First-principles data

AlN(10-10) with NH<sub>2</sub> on every surface Al and H on every surface N, one per atom, reaction N-AlMe2* + NH3 → N-AlMe(NH2)* + CH4 (co-reactant's ligand exchange; following N-H* + AlMe3 → N-AlMe2* + CH4; the grafted Al is bonded to one N and one NH2 of the surface), 0.93 nm² simulation cell by transition-state theory on ωB97M-V//r²SCAN+rVV10 (remark: r2SCAN+rVV10 missed its lab check on barriers; a higher saddle may lie on the way) -> log k (base 10, s⁻¹) referenced to the adsorbed state, T = 300 °C -2.1, log k (base 10, s⁻¹) referenced to the adsorbed state, T = 400 °C 0.1
clean (0001) surface of ruthenium, N atom (in C6H18N3Si; bonded to 2 C and Si) of reacted SiH(NMe2)3 (split into C6H18N3Si (on Ru) and H (on Ru)), adsorbed at a surface density of 0.99 × 10¹⁴ per cm² by r²SCAN on r²SCAN+rVV10 geometries (remark: other products may be lower; the hole is probably overscreened in this small cell) -> net Bader charge of the core-ionized nitrogen atom, core-hole charge included -1.32 e, screening electrons gained by the adsorbate with the core hole (Bader count, which overstates charge transfer) 0.67
gaseous Pt(PF3)2, name: bis(trifluorophosphine)platinum by ωB97M-V//ωB97X-D3(BJ) -> platinum 5d content of the orbital vacated by vertical electron removal 57 %, platinum 6s content of the orbital vacated by vertical electron removal 31 %, phosphorus 3p content of the orbital vacated by vertical electron removal 6 %, RMS radius of the orbital vacated by vertical ionization 1.4 Å
RhCl(PF3)2* → Rh(PF3)2* + Cl* on Rh(111) precovered with 10.2 Si/nm², 1.57 nm² cell by RPBE//rev-vdW-DF2 (remark: no saddle, as the path falls straight to the products) -> maximum energy along the proposed reaction path, relative to the gas-phase reactant -2.43 eV
TS of the silylation TaI<sub>5</sub>(g) + SiH<sub>4</sub>(g) → Ta(SiH<sub>3</sub>)I<sub>4</sub>(g) + HI(g), on the S = 0 spin surface by ωB97X-D3(BJ) -> incipient H–I bond distance 1.65 Å, MBO(H···I) for the bond being formed 0.78
monoclinic HfO<sub>2</sub> (P2<sub>1</sub>/c), Fe<sub>Hf</sub> defect, charge 0, spin 2, about C1 symmetry, nucleus: O with 1 Fe at 1.89 Å and 2 Hf at 2.08 to 2.09 Å, 1.89 Å from the atom with the most spin by PBEsol on HSE06 geometries (remark: the ground state is unsure) -> isotropic ¹⁷O HFCC -4.53 MHz, axial component of the ¹⁷O hyperfine tensor, (A∥ − A<sub>iso</sub>)/2 1.94 MHz, oxygen-17 quadrupole coupling constant (QCC) -4.73 MHz, site spin magnetisation (Voronoi-cell integration) 0.058 electrons
Zr<sub>5</sub>Sb<sub>4</sub> (zirconium antimonide) (P6<sub>3</sub>/mcm), cell and coordinates from the r²SCAN meta-GGA by LAK + Boltzmann transport with a constant mean free path (remark: the same calculation in r2SCAN missed its lab check; the mean Hall coefficient's sign depends on the scattering that is assumed; so anisotropic that a polycrystal's value can lie far from the mean) -> weak-field ordinary Hall coefficient at 295 K with the magnetic field along the a axis -6.10 ×10⁻¹⁰ m³/C, low-field ordinary R<sub>H</sub> (295 K, H ∥ c) 14.7 ×10⁻¹⁰ m³/C, directionally averaged low-field Hall coefficient R<sub>0</sub> at T = 295 K 0.843 ×10⁻¹⁰ m³/C
Rh-Al compound RhAl (Pm-3m), slip on (110) with slip vector [001], 2% biaxial tensile strain in the plane by PBEsol on r²SCAN geometries (remark: not checked against measurements; the true top may lie between two points) -> unstable stacking energy, atoms relaxed laterally as well as along the fault normal 901 mJ/m²